Compound; Case; Functional; Remark; ¹⁷O quadrupole coupling constant (C_Q) [MHz]; Quadrupole asymmetry parameter η
amorphous InGaZnO4; "O atom (bonded to 2 In and 2 Zn; 3.79 Å from the defect) at an O vacancy (charge +2; the missing O was bonded to 1 In and 2 Zn; nearest metals In at 2.2 Å, Zn at 2.4 Å, Zn at 2.5 Å, Ga at 2.7 Å and Ga at 2.8 Å)"; DFT (r2SCAN); "such values missed their lab check; a learned potential made the glass"; 3.29; 0.20